1. Ba2SrCa (space group R3m), (11-20) surface, 8.3 Å film: PBEsol (remark: doubtful: the cells may differ in a second way, such as a distortion that only some of them made, so their differences needn't come from the stated change) γ_surf 0.41 J m⁻²
2. CdSn2Te3 (space group I4/mmm, #139), neutral antisite Te on the Sn sublattice, 30-atom simulation cell: r2SCAN avg. 1NN radial relaxation around the defect (+ outward, − inward) 0.079 Å, largest host-atom relaxation distance 0.434 Å
3. ScTi3 (space group P63/mmc), Hf substituting for Sc, 1 in 6: r2SCAN a 6.072 Å, lattice parameter c 4.713 Å, ⟨d⟩ from the doped site to its 12 NNs 2.992 Å, ΔV_atom/V_atom -0.236 %
4. AsCuMg (space group P3m1, #156), neutral vacant As site (next to 6 Cu and 1 Mg), supercell size: 54 atoms, reference: pure elements: HSE06 (remark: doubtful: it includes the strain energy of another functional's geometry) E_form 2.34 eV
5. RhSi2 (space group C2/m, #12), substitutional Au on the Rh site (site 2 of 2), 1 out of 12: r2SCAN substitutional energy 2.05 eV
6. CrITe2 (space group C2/m, #12): HSE06+D3(BJ) computed widest band gap in the vicinity of the Fermi level 0.558 eV, computed occupied-unoccupied gap 0.558 eV, largest local spin magnetic moment μ_spin 3.391 μB
7. Po3Se (space group Im-3m): r2SCAN (remark: doubtful: the k-mesh, or the interpolation on it, may be too coarse) arithmetic mean of the Voigt and Reuss shear moduli 8.33 GPa, Young's modulus (Voigt–Reuss–Hill average) 23.75 GPa
8. AsCuIn2Se2 (space group I-4m2, #119), (100) surface, 8.4 Å thin film: r2SCAN+D4 computed minimum direct band gap 0.342 eV
9. AlAs5BGa3 (space group Imm2, #44), substitutional Pb on the Al site, 1 out of 5: HSE06 computed occupied-unoccupied gap 0.000 eV
10. CN2NbTa2 (space group P3m1, #156), substitutional P on the N site (next to 6 Ta), 1 out of 8: optB86b-vdW (remark: doubtful: it includes the strain energy of another functional's geometry) substitutional energy 2.93 eV
11. Nb4B2SnGe (space group P-6m2), (11-20) surface, 8.2 Å film: HISS computed bandgap 0.00 eV
12. Cl6GeScTl (space group P312, #149), (11-20) surface, 6.7 Å thin film: r2SCAN γ_surf 0.10 J m⁻²